[OFR2] AlPdTi (P63/mmc), +2% (0001) biaxial strain: V/N = 15.3 Å³ per atom
[SevenNet-0+D3(BJ) (machine-learned potential)] Al2Na2S3Te (C2): V/N = 23.4 Å³ per atom